DFT results

TiSnS4 (Cmmm)
functional: r²SCAN
density of states within about 0.2 eV of the Fermi level: 0.077 states/eV per atom

CdSiAsCl (P3m1)
functional: r2SCAN+rVV10
remark: doubtful
density of states within about 0.2 eV of the Fermi level: 0.171 states/eV per atom

Bi2TiAlO6 (P4/mmm), at 6 GPa
functional: SCAN
density of states within about 0.2 eV of the Fermi level: 0.277 states/eV per atom

hexagonal NbWS2Se2 (P-6m2), (0001) plane strained biaxially by +1%
functional: RPBE
density of states within about 0.2 eV of the Fermi level: 0.506 states/eV per atom

B2 CoFe (Pm-3m), (001) plane strained biaxially by -2%
functional: PBEsol
density of states within about 0.2 eV of the Fermi level: 0.783 states/eV per atom
mean Fermi velocity: 3.591 10⁵ m/s
spin polarisation near the Fermi level: -61.29 %
largest spin moment on one atom: 2.670 μB
energy relative to the unstrained cell: 7.348 meV/atom
mean in-plane stress, positive in tension: -4.956 GPa
experiment: unstrained CoFe (Pm-3m): ordered moment 2.9 μB (for Fe)

monoclinic PtPdSi2 (P21/m), (001) plane strained biaxially by -2%
functional: PBE
density of states within about 0.2 eV of the Fermi level: 0.247 states/eV per atom

orthorhombic Re3Ga (Cmcm), external pressure of 6 GPa
functional: PBEsol
density of states within about 0.2 eV of the Fermi level: 0.566 states/eV per atom

RuIrSi4 (R-3m), on the lattice of RuCoSi4
functional: vdW-DF-cx
density of states within about 0.2 eV of the Fermi level: 0.380 states/eV per atom